Calculated properties

## the reaction CHCHCHC* + O* → CCHCHC* + OH* on Mo(110)
harmonic transition-state theory on rev-vdW-DF2 results
remark: this method missed its lab check on barriers
base-10 logarithm of the per-site forward rate constant in s⁻¹ at 200 °C and unit coverages: -0.1
base-10 logarithm of the per-site forward rate constant in s⁻¹ at 300 °C and unit coverages: 2.2
base-10 logarithm of the per-site forward rate constant in s⁻¹ at 400 °C and unit coverages: 3.8
log10(k_rev/s⁻¹) at 300 °C, per site at unit coverages: 9.1

## gaseous Ru(NH2), name: amidoruthenium
ωB97X-D3(BJ) results
harmonic vibrational wavenumber (mode 1 of 6, in increasing order): 129 1/cm
harmonic vibrational wavenumber (mode 2 of 6, in increasing order): 634 1/cm
harmonic vibrational wavenumber (mode 3 of 6, in increasing order): 658 1/cm
harmonic vibrational wavenumber (mode 4 of 6, in increasing order): 1568 1/cm
harmonic vibrational wavenumber (mode 5 of 6, in increasing order): 3564 1/cm
harmonic vibrational wavenumber (mode 6 of 6, in increasing order): 3658 1/cm

## thermal ALD of IrAl on Al/Ir-terminated IrAl(110) from IrCp(CO)2, then AlH3(N(CH3)3), doses: 10 Pa for 2 s then 100 Pa for 10 s, with 5 s purges
a mean-field microkinetic model on r2SCAN+rVV10//rev-vdW-DF2 (worse than guessing on published processes) results
remark: this model missed its lab check; the model has no sink for the precursor's carbon, so any that stays limits growth; the cycles deposit an excess of the co-reactant's metal, with solid C favoured; the co-reactant alone keeps depositing its own metal
net GPC (Al, 200 °C): 3.5 atoms/nm²
net GPC (Ir, 200 °C): 0.00 atoms/nm²
net GPC (Al, 300 °C): 790 atoms/nm²
net GPC (Ir, 300 °C): 0.0063 atoms/nm²

## Ce-substituted Pbca HfO2 (antipolar orthorhombic), Ce/(all cations) = 6.25%, in-plane lattice fixed to the polar phase's (111) plane at -2% biaxial strain, most stable orientation of this phase, one Hf30Ce2O64 special quasirandom structure
DFT-r2SCAN results
remark: not checked against measurements
min(apc, bpc, cpc): 5.008 Å
pseudocubic lattice parameter bpc, with apc ≤ bpc ≤ cpc: 5.053 Å
longest pseudocubic lattice parameter: 5.212 Å

## the gas-phase ion-pair formation e⁻ + YCl2(NCO) → YCl(NCO)⁺ + Cl⁻ + e⁻
ωB97M-V//ωB97X-D3(BJ) results
remark: not checked against measurements
thermochemical threshold at 0 K: 8.19 eV

## atomic N adsorbed on β-Si3N4(0001) carrying NH2 (6.0 per nm²) and NH (6.0 per nm²), 0.67/nm² coverage
rev-vdW-DF2//r2SCAN+rVV10 results
remark: not checked against measurements; at best metastable, as a reacted form is lower in r2SCAN+rVV10; a bond of the surface opens
adsorption energy (negative if bound): -1.70 eV
adsorption energy with respect to 1/2 N2(g): 3.45 eV

## cleavage of the GeH2–CF3 bond in gas-phase GeH2(CF3)
ωB97M-V//ωB97X-D3(BJ) results
remark: not checked against measurements
bond dissociation energy (BDE) at 0 K: 2.07 eV

## non-crystalline Ga-Zn oxide of metal composition Ga:Zn = 1:1, O vacancy holding one H (charge 0; as H on metal; the missing O was bonded to 2 Ga and 2 Zn; nearest metals Ga at 1.6 Å, Ga at 1.7 Å, Zn at 2.1 Å, Zn at 2.4 Å and Zn at 2.9 Å)
DFT-HSE06 results
remark: not checked against measurements; a learned potential made the glass
energy measured from the midpoint of the two neighbouring charge states' energies (never thermodynamically stable if positive): 0.96 eV